r2SCAN meta-GGA gives Ag2HgPbSTe3 (Cm) a wavenumber of the lowest-lying optical phonon at the Brillouin zone centre (negative if imaginary) of 22.49 1/cm.

r2SCAN meta-GGA predicts that monoclinic Al2ScYN4 (C2/m, no. 12) (biaxial ε_∥ = +4.5%, (001) plane) has a strain energy E_s of 35.40 meV per atom and an average in-plane normal stress (+ tensile, − compressive) of 11.39 GPa.